Task: estimate the r2SCAN result for trigonal RhCuTeO6 (space group P-31c, No. 163).
Answer: nearest neighbours (Te–O) 1.95 Å, nearest neighbours (Rh–O) 1.99 Å and nearest neighbours (Cu–O) 2.10 Å

Task: estimate the r2SCAN result for tetragonal GaPd4La2P3 (space group P-4m2, No. 115).
Answer: nearest neighbours (Pd–P) 2.40 Å, nearest neighbours (Pd–Ga) 2.49 Å and nearest neighbours (La–P) 3.21 Å

Q: What does r2SCAN give for tetragonal Zn5Zr4Y (space group P4/mmm, No. 123)?
A: The nearest neighbours (Zr–Zn) is 2.86 Å and the nearest neighbours (Y–Zn) is 3.06 Å.

Task: estimate the r2SCAN result for YMgCo (space group C2/m).
Answer: nearest neighbours (Co–Co) 2.23 Å, nearest neighbours (Mg–Co) 2.65 Å and nearest neighbours (Y–Co) 2.85 Å